Relaxed structures from a DFT study of these cases:
- H in place of one Pt atom 1.0 Å below the Si-terminated PtSi(011) surface; axes b < a < c, H sits at the side of the vacancy
- H in place of one Pt atom 4.0 Å below the Si-terminated PtSi(011) surface; axes b < a < c, H sits at the side of the vacancy

They can include metastable forms, forms that only their symmetry keeps from distorting, and reference structures, such as a clean host or a free molecule. Many lattices were held, and may come from another functional. Learned potentials proposed many of the starting structures, and made any amorphous part.

A slab (1 H, 31 Pt and 32 Si atoms), relaxed in rev-vdW-DF2 with the first 20 atoms held:
64
Lattice="8.9815 0 0 -1.863 8.7861 0 0 0 24.9" pbc="T T F"
Si 0.197 2.176 5.5
Si 5.962 3.749 5.5
Si 3.756 6.569 5.5
Si 0.54 8.143 5.5
Pt 2.426 1.629 6.359
Pt 6.959 1.682 6.359
Pt 5.985 6.022 6.359
Pt 1.537 6.075 6.359
Pt -0.69 4.241 6.709
Pt 3.758 4.189 6.709
Pt -1.664 8.582 6.709
Pt 2.869 8.634 6.709
Si 4.755 2.121 7.567
Si 1.539 3.695 7.567
Si -0.667 6.514 7.567
Si 5.098 8.088 7.567
Si 1.659 0.991 8.597
Si 7.425 2.565 8.597
Si 5.218 5.384 8.597
Si 2.002 6.958 8.597
Pt 3.854 0.475 9.5
Pt 8.393 0.521 9.535
Pt 2.983 4.902 9.514
Pt 7.411 4.876 9.515
Pt 5.214 3.028 9.814
Pt 0.716 3.065 9.763
Pt -0.225 7.431 9.792
Pt 4.29 7.482 9.797
Si 2.968 2.556 10.615
Si 0.744 5.336 10.609
Si 6.188 0.963 10.727
Si 6.537 6.989 10.674
Si 6.585 4.247 11.725
Si 3.42 5.843 11.721
Si 1.163 8.645 11.718
Si -0.157 1.396 11.772
Pt -0.176 3.719 12.517
Pt 3.374 8.155 12.548
Pt 4.403 3.754 12.593
Pt -1.018 8.15 12.677
Pt 2.139 1.929 12.782
Pt 1.204 6.262 12.777
Pt 5.679 6.372 12.832
Pt 6.697 1.831 13.033
Si 4.39 1.462 13.722
Si 2.088 4.168 13.672
Si -1.062 5.796 13.677
Si 5.768 8.584 14.021
Si 2.441 7.594 14.811
Si 7.877 3.115 14.88
Si 4.692 4.714 14.88
Si 0.912 0.396 15.162
Pt 0.212 7.003 15.417
Pt 1.152 2.742 15.537
Pt 4.658 7.108 15.59
Pt 3.316 0.908 15.749
Pt 5.625 2.63 15.652
Pt 2.467 5.229 15.749
Pt 6.911 5.283 15.775
Si 0.182 4.806 16.634
Si 6.784 7.66 16.58
H 6.408 1.517 16.826
Si 3.407 3.16 16.78
Si 5.393 0.151 16.855

A slab (1 H, 31 Pt and 32 Si atoms), relaxed in rev-vdW-DF2 with the first 20 atoms held:
64
Lattice="8.9815 0 0 -1.863 8.7861 0 0 0 24.9" pbc="T T F"
Si 0.197 2.176 5.5
Si 5.962 3.749 5.5
Si 3.756 6.569 5.5
Si 0.54 8.143 5.5
Pt 2.426 1.629 6.359
Pt 6.959 1.682 6.359
Pt 5.985 6.022 6.359
Pt 1.537 6.075 6.359
Pt -0.69 4.241 6.709
Pt 3.758 4.189 6.709
Pt -1.664 8.582 6.709
Pt 2.869 8.634 6.709
Si 4.755 2.121 7.567
Si 1.539 3.695 7.567
Si -0.667 6.514 7.567
Si 5.098 8.088 7.567
Si 1.659 0.991 8.597
Si 7.425 2.565 8.597
Si 5.218 5.384 8.597
Si 2.002 6.958 8.597
Pt 3.848 0.477 9.525
Pt 8.394 0.521 9.512
Pt 2.982 4.901 9.507
Pt 7.415 4.869 9.516
Pt 5.208 3.024 9.814
Pt 0.722 3.065 9.796
Pt -0.223 7.429 9.768
Pt 4.287 7.481 9.798
Si 0.748 5.34 10.604
Si 6.535 6.979 10.647
Si 6.186 0.959 10.711
Si 2.966 2.555 10.667
Si -0.147 1.401 11.743
Si 6.608 4.248 11.723
Si 3.423 5.839 11.719
Si 1.18 8.657 11.74
Pt -0.186 3.695 12.578
Pt 4.428 3.747 12.583
Pt -1.012 8.122 12.578
Pt 3.387 8.146 12.579
Pt 1.201 6.252 12.77
Pt 5.692 6.37 12.813
Pt 2.109 1.927 12.886
Pt 6.694 1.813 12.999
Si 4.39 1.469 13.684
Si 2.137 4.193 13.674
Si -1.05 5.804 13.684
Si 5.811 8.575 13.968
Si 7.89 3.115 14.903
Si 4.709 4.724 14.868
Si 2.482 7.578 14.86
Si 0.956 0.347 15.049
Pt 0.253 7.006 15.438
Pt 1.132 2.65 15.63
Pt 5.662 2.581 15.609
Pt 4.726 7.106 15.575
Pt 3.361 0.897 15.722
Pt 2.469 5.212 15.769
Pt 6.933 5.262 15.784
Si 5.68 0.38 16.558
Si 6.863 7.633 16.607
Si 0.202 4.887 16.719
Si 3.463 3.183 16.772
H 0.593 2.293 17.097

A slab (1 H, 31 Pt and 32 Si atoms), relaxed in rev-vdW-DF2 with the first 20 atoms held:
64
Lattice="8.9815 0 0 -1.863 8.7861 0 0 0 24.9" pbc="T T F"
Si 0.197 2.176 5.5
Si 5.962 3.749 5.5
Si 3.756 6.569 5.5
Si 0.54 8.143 5.5
Pt 2.426 1.629 6.359
Pt 6.959 1.682 6.359
Pt 5.985 6.022 6.359
Pt 1.537 6.075 6.359
Pt -0.69 4.241 6.709
Pt 3.758 4.189 6.709
Pt -1.664 8.582 6.709
Pt 2.869 8.634 6.709
Si 4.755 2.121 7.567
Si 1.539 3.695 7.567
Si -0.667 6.514 7.567
Si 5.098 8.088 7.567
Si 1.659 0.991 8.597
Si 7.425 2.565 8.597
Si 5.218 5.384 8.597
Si 2.002 6.958 8.597
Pt 3.854 0.467 9.5
Pt 8.397 0.523 9.529
Pt 2.983 4.907 9.531
Pt 7.422 4.877 9.493
Pt 5.22 3.033 9.816
Pt 0.722 3.078 9.77
Pt -0.238 7.434 9.825
Pt 4.281 7.48 9.783
Si 2.977 2.558 10.602
Si 0.746 5.344 10.637
Si 6.521 6.966 10.642
Si 6.183 0.956 10.709
Si -0.144 1.415 11.746
Si 6.609 4.239 11.719
Si 3.422 5.828 11.74
Si 1.178 8.63 11.722
Pt -0.15 3.721 12.541
Pt 4.415 3.735 12.613
Pt 3.399 8.129 12.578
Pt -1.02 8.171 12.707
Pt 2.156 1.932 12.762
Pt 1.206 6.281 12.821
Pt 5.693 6.328 12.807
Pt 6.69 1.849 12.984
Si 4.39 1.455 13.696
Si 2.109 4.17 13.696
Si -1.035 5.803 13.698
Si 5.719 8.563 13.879
Si 7.93 3.084 14.919
Si 4.735 4.752 14.884
Si 2.483 7.586 14.892
Si 1.029 0.373 15.051
Pt 1.214 2.708 15.542
Pt 5.681 2.6 15.61
Pt 0.263 6.955 15.552
Pt 4.771 7.16 15.595
Pt 3.376 0.907 15.754
Pt 2.523 5.235 15.773
Pt 6.959 5.238 15.797
Si 6.957 7.622 16.501
Si 5.72 0.403 16.561
Si 0.238 4.724 16.692
Si 3.458 3.179 16.789
H 7.047 8.175 17.892

A slab (1 H, 31 Pt and 32 Si atoms), relaxed in rev-vdW-DF2 with the first 20 atoms held:
64
Lattice="8.9815 0 0 -1.863 8.7861 0 0 0 24.9" pbc="T T F"
Si 0.197 2.176 5.5
Si 5.962 3.749 5.5
Si 3.756 6.569 5.5
Si 0.54 8.143 5.5
Pt 2.426 1.629 6.359
Pt 6.959 1.682 6.359
Pt 5.985 6.022 6.359
Pt 1.537 6.075 6.359
Pt -0.69 4.241 6.709
Pt 3.758 4.189 6.709
Pt -1.664 8.582 6.709
Pt 2.869 8.634 6.709
Si 4.755 2.121 7.567
Si 1.539 3.695 7.567
Si -0.667 6.514 7.567
Si 5.098 8.088 7.567
Si 1.659 0.991 8.597
Si 7.425 2.565 8.597
Si 5.218 5.384 8.597
Si 2.002 6.958 8.597
Pt 3.886 0.443 9.515
Pt 8.367 0.511 9.455
Pt 2.957 4.913 9.485
Pt 7.404 4.844 9.588
Pt 5.172 3.046 9.775
Pt 0.716 3.057 9.798
Pt -0.253 7.443 9.751
Pt 4.324 7.422 9.902
Si 6.156 0.949 10.63
Si 2.96 2.537 10.622
Si 0.747 5.348 10.59
Si 6.552 6.965 10.737
Si -0.186 1.441 11.688
Si 3.457 5.831 11.733
Si 1.19 8.606 11.72
Si 6.547 4.3 11.804
Pt -1.143 8.125 12.541
Pt -0.159 3.693 12.593
Pt 4.348 3.797 12.612
Pt 3.427 8.052 12.668
Pt 2.142 1.866 12.805
Pt 6.605 1.886 12.807
Pt 1.158 6.265 12.759
H 6.534 5.586 12.881
Si 5.655 8.406 13.619
Si 4.389 1.433 13.704
Si 2.064 4.154 13.697
Si -1.065 5.918 13.698
Si 1.179 0.326 14.862
Si 7.957 3.148 14.877
Si 4.714 4.708 14.864
Si 2.511 7.523 14.923
Pt 4.819 7.035 15.499
Pt 5.675 2.596 15.589
Pt 1.24 2.653 15.606
Pt 0.246 6.98 15.609
Pt 7.891 0.824 15.692
Pt 6.974 5.232 15.746
Pt 3.425 0.846 15.789
Pt 2.463 5.215 15.79
Si 5.685 0.332 16.706
Si 3.469 3.147 16.74
Si 0.226 4.693 16.747
Si 6.996 7.541 16.715

A slab (1 H, 31 Pt and 32 Si atoms), relaxed in rev-vdW-DF2 with the first 20 atoms held:
64
Lattice="8.9815 0 0 -1.863 8.7861 0 0 0 24.9" pbc="T T F"
Si 0.197 2.176 5.5
Si 5.962 3.749 5.5
Si 3.756 6.569 5.5
Si 0.54 8.143 5.5
Pt 2.426 1.629 6.359
Pt 6.959 1.682 6.359
Pt 5.985 6.022 6.359
Pt 1.537 6.075 6.359
Pt -0.69 4.241 6.709
Pt 3.758 4.189 6.709
Pt -1.664 8.582 6.709
Pt 2.869 8.634 6.709
Si 4.755 2.121 7.567
Si 1.539 3.695 7.567
Si -0.667 6.514 7.567
Si 5.098 8.088 7.567
Si 1.659 0.991 8.597
Si 7.425 2.565 8.597
Si 5.218 5.384 8.597
Si 2.002 6.958 8.597
Pt 3.88 0.44 9.516
Pt 8.367 0.525 9.465
Pt 2.96 4.918 9.49
Pt 7.423 4.859 9.463
Pt 0.718 3.072 9.788
Pt 5.191 3.063 9.806
Pt -0.252 7.416 9.793
Pt 4.332 7.424 9.89
Si 6.155 0.95 10.649
Si 2.961 2.542 10.614
Si 0.757 5.349 10.631
Si 6.546 6.955 10.728
Si -0.188 1.469 11.7
Si 6.517 4.266 11.708
Si 3.432 5.841 11.741
Si 1.185 8.628 11.718
H 6.167 5.889 11.943
Pt -0.224 3.775 12.542
Pt 4.34 3.809 12.617
Pt -1.129 8.138 12.56
Pt 3.451 8.083 12.641
Pt 2.116 1.903 12.797
Pt 6.614 1.875 12.847
Pt 1.204 6.309 12.819
Si 5.662 8.397 13.631
Si 4.376 1.446 13.701
Si 2.045 4.169 13.708
Si -1.039 5.967 13.701
Si 4.719 4.729 14.84
Si 1.17 0.332 14.875
Si 7.937 3.149 14.855
Si 2.51 7.538 14.908
Pt 4.805 7.05 15.526
Pt 5.659 2.607 15.592
Pt 1.222 2.67 15.587
Pt 0.25 6.992 15.628
Pt 7.884 0.826 15.699
Pt 6.962 5.25 15.699
Pt 3.415 0.865 15.788
Pt 2.468 5.226 15.799
Si 5.672 0.348 16.711
Si 3.465 3.165 16.733
Si 0.211 4.709 16.742
Si 6.994 7.545 16.733
